Calculated properties

thermal ALD of Ni on Ni(111) cycling Ni(dmap)2 (step 1), CH$_{3}$CH$_{2}$I (step 2) and H$_{2}$ (step 3), doses: 10 Pa for 2 s then 100 Pa for 10 s then 100 Pa for 10 s, with 5 s purges, dmap: 1-dimethylamino-2-propoxide
functional: a mean-field microkinetic model on optB88-vdW//rev-vdW-DF2 (worse than guessing on published processes)
remark: this model missed its lab check; the model has no sink for the precursor's carbon, so any that stays limits growth; self-limited growth, with solid C favoured
net Ni growth per cycle (200 °C): 16 atoms/nm²

thermal (non-plasma) ALD of NiSi on Ni/Si-terminated NiSi(010), b < a < c, using Ni(Me-amd)2 and then SiH$_{3}$CH$_{3}$, doses: 10 Pa for 2 s then 100 Pa for 10 s, with 5 s purges, Me-amd: N,N'-dimethylacetamidinate
functional: a mean-field microkinetic model on RPBE//rev-vdW-DF2 (worse than guessing on published processes)
remark: this model missed its lab check; may include a sideways shift of the top layer, which this method favours; growth from the precursor alone may be false; the precursor already loosens a ligand as it lands; the model has no sink for the precursor's carbon, so any that stays limits growth; saturation is unsure, as dense layers rebuild the surface; no growth of NiSi, with solid C favoured; that may be false, as this functional puts deposition too far uphill
net Ni growth per cycle (100 °C): 0.010 atoms/nm²
net Si growth per cycle (100 °C): 0.00 atoms/nm²